First-principles data

Al(acac)(CH3)2 adsorbed on Co(0001), acac: acetylacetonate by detailed balance with unit sticking on r2SCAN+rVV10//rev-vdW-DF2 (remark: the same calculation in rev-vdW-DF2 missed its lab check on binding energies) => log10 of the desorption rate constant in s⁻¹ (200 °C) 4.0, log10 of the desorption rate constant in s⁻¹ (300 °C) 6.9, log10 of the desorption rate constant in s⁻¹ (400 °C) 8.8
SiClF₃ adsorbate on Ni-terminated δ-Ni₂Si(100) (lattice axes b < a < c) by detailed balance with unit sticking on rev-vdW-DF2 (remark: this method missed its lab check on binding energies) => log10 of the desorption rate constant in s⁻¹ (200 °C) 11.4, log10 of the desorption rate constant in s⁻¹ (300 °C) 12.1, log10 of the desorption rate constant in s⁻¹ (400 °C) 12.5